Q: What does r2SCAN+rVV10 give for MgZn2F6 in P-31m?
A: The density is 4.53 g/cc, the formation energy with respect to competing phases is 30 meV per atom and the crystal binding energy relative to isolated atoms is 4.15 eV per atom.

Task: estimate the r2SCAN meta-GGA result for Ti2Hg2N in P-3m1.
Answer: density 10.86 g/cc, formation energy with respect to competing phases 14 meV per atom, crystal binding energy relative to isolated atoms 3.92 eV per atom and total DOS at the Fermi energy 0.52 per eV per atom

Q: What does r2SCAN meta-GGA give for K6Gd4O9 in P2/m?
A: The density is 4.89 g/cc, the formation energy with respect to competing phases is 40 meV per atom and the crystal binding energy relative to isolated atoms is 5.06 eV per atom.

Q: What does r2SCAN+rVV10 give for CsLaSeS in P3m1?
A: The density is 4.65 g/cc, the formation energy with respect to competing phases is 48 meV per atom and the crystal binding energy relative to isolated atoms is 4.79 eV per atom.